Computed values

Calculations on rhombohedral RaPtCl6 (R-3m) with SG4 yield an atomic volume of 26.4 Å3/atom.
With r2SCAN, we obtain for Na2HgMnCl6 (R3) (no spin) an atomic volume of 22.5 Å3/atom.